Simulation summary

r2SCAN+U gives Li2CaCrO4 (space group I-42m) a volume of 10.8 Å³ per atom.

r2SCAN+rVV10 predicts that TaOBr3 (space group No. 136) has a density of 5.63 g/cm³, an energy above competing phases of -8 meV/atom and a cohesive energy of 4.78 eV/atom.

DFT-r2SCAN predicts that RaBa(CO3)2 (space group No. 160) has a computed least direct gap of 4.96 eV.

DFT-r2SCAN gives ScPd2Au (space group No. 59) a computed band gap of 0.00 eV.

r2SCAN+rVV10 gives HgScBr3 (space group No. 147) a volume of 30.2 Å³ per atom.

DD-r2SCANH with spin-orbit coupling predicts that Cs2SrPbI6 (space group No. 123) has a computed band gap of 2.15 eV.

r2SCAN+rVV10 gives USbTe (space group No. 129) an energy of formation of -0.92 eV per atom.

DFT-r2SCAN predicts that SrMnAsF (space group P4/nmm) has a gain of the lowest order found, collinear or not, over the try's own of 0.0 meV per magnetic atom, a gain of a non-collinear order with the crystal held of 0.0 meV per magnetic atom, a gain of a non-collinear order over the lowest collinear one of 0.0 meV per magnetic atom, a gain of a non-coplanar order over the lowest flat or collinear one of 0.0 meV per magnetic atom, a lead of the lowest order, collinear or not, over parallel spins of 479 meV per magnetic atom and a magnetisation with spins free to turn of 0.00 T.

r2SCAN+U gives LiVO2 (space group I41/amd) a volume of 8.8 Å³ per atom.

HSEsol gives RbLuI4 (space group P2/c) an energy of formation of -1.54 eV per atom.

DFT-r2SCAN predicts that Lu6Co22P (space group No. 225) has a largest atomic moment of 1.96 μB, a magnetisation of 0.97 T, a size of the spin polarisation at Fermi level of 59 % and a lead of parallel spins over the best other order of 163 meV per magnetic atom.

r2SCAN+U gives LiNiFeO3 (space group No. 6) a volume of 9.0 Å³ per atom.